Simulation summary

| formula | space group | case | functional | remark | static εr | measured |
|---|---|---|---|---|---|---|
| scandium vanadium oxide (ScVO4) | P2/c, No. 13 | - | r²SCAN+D3(BJ)-ATM | - | 41.6 | - |
| tin hafnium oxide (SnHfO3) | R3m, No. 160 | initial space group R3c | r2SCAN | - | 21.7 | - |
| strontium calcium indium oxide (SrCaIn4O8) | F-43m, No. 216 | - | r2SCAN | - | 9.5 | - |
| Na2KPOS3 | Cm, No. 8 | pressurized to 1 GPa | PBEsol | - | 7.5 | - |
| intermetallic LiTaOsPb | F-43m, No. 216 | - | PBEsol | - | 41.8 | - |
| Cd4BeSeTe4 | Imm2, No. 44 | - | PBEsol | doubtful | 12.6 | - |
| potassium rubidium indium chloride (KRb2InCl6) | R-3, No. 148 | - | PBEsol | - | 6.9 | - |
| Y2SiMoO8 | I-4, No. 82 | +2.4% biaxial strain parallel to (001), zero out-of-plane strain | r2SCAN | - | 16.5 | - |
| SiO2 | P21/c, No. 14 | (001) plane strained biaxially by -0.8% | PBEsol | - | 4.1 | unstrained SiO2 (amorphous, fused quartz): static permittivity 3.9 (at 1 MHz) |
| MgCd2HgS4 | I-42m | +1% biaxial strain in the (001) plane, other dimensions held | PBEsol | doubtful | 11.0 | - |
| rubidium indium oxide (RbInO2) | R-3m, No. 166 | - | PBEsol | - | 11.2 | - |
| ZrLaSbO6 | P312, No. 149 | - | PBEsol | - | 19.2 | - |
| CaZrP2O8 | C2/m | - | PBEsol | - | 16.1 | - |
| Mg5S4Te | I-4m2 | +1% biaxial strain in the (001) plane | r²SCAN+D3(BJ)-ATM | - | 6.6 | - |
| potassium rubidium platinum hydride (KRb3Pt2H4) | P-4m2, No. 115 | uniaxial strain ε = -0.8% along [100] | r2SCAN | - | 6.5 | - |
| Hf2Lu2O5Se2 | I4/mmm, No. 139 | - | PBEsol | - | 17.2 | - |
| indium tantalum oxide (InTaO4) | C2/m, No. 12 | - | r2SCAN | - | 14.4 | - |
| RhBa4AsBrCl | P2/m, No. 10 | uniaxial ε_[010] = +2%, ε⊥ = 0 | PBEsol | doubtful | 24.9 | - |
| α-SrSiO3 | - | (001) plane strained biaxially by +2.4% | r2SCAN | - | 7.6 | unstrained SrSiO3 (C2/c): static permittivity 7 (approximate value) |
| cesium silver bromide (Cs2AgBr) | P4/mmm, No. 123 | - | PBEsol | - | 9.0 | - |
| pyrochlore Cd2Sb2O7 | - | - | PBEsol | doubtful: two programs disagree under PBEsol | 14.9 | - |
| CsClF6 | R-3m, No. 166 | - | PBEsol | - | 7.5 | - |
| lanthanum telluride (LaTe2) | C2/m, No. 12 | uniaxial strain ε = +1.5% along [100] | PBEsol | doubtful | 26.2 | - |
| magnesium cadmium zinc selenide (MgCd2ZnSe4) | R3m, No. 160 | - | PBEsol | doubtful | 10.1 | - |
| MgCu2SiO4 | C2/m, No. 12 | - | r2SCAN | - | 9.4 | - |
| Al2CaSrSi2O8F2 | C2, No. 5 | (010) plane strained biaxially by -1.5% | PBEsol | - | 9.6 | - |
| cadmium tin fluoride (CdSnF6) | Fm-3m, No. 225 | - | PBEsol | - | 5.3 | - |
| Na2HOCl | P21/m | - | PBEsol | - | 7.2 | - |
| double perovskite NbAlSr2O6 | - | - | r2SCAN | - | 25.6 | static permittivity 19 (ceramic, at 8.3 GHz, sintered in oxygen) |
| magnesium cadmium zinc oxide (MgCd2Zn2O5) | Imm2, No. 44 | - | r2SCAN | doubtful | 9.6 | - |
| rhodium aluminum sulfide (RhAl3S6) | R-3, No. 148 | uniaxial strain ε = -0.8% along [0001] | r2SCAN | - | 15.7 | - |
| Zn3Mg2SSe4 | Cm, No. 8 | - | PBEsol | - | 8.8 | - |